Within HSE06, an O vacancy with added 2 H near the interface of amorphous SiO2 on amorphous InGaZnO4 (model 2) (1.8 Å into the amorphous SiO2 from interface 2) (remark: one site in one model; shallow levels aren't counted; the passivant doesn't stay bonded at the defect; its depth differs with its charge) is found to have a q(E_F = E_VBM), a-InGaZnO4 of 4 e and a stable defect charge for the Fermi level at the bottom of the conduction band of amorphous InGaZnO4 of 2 e.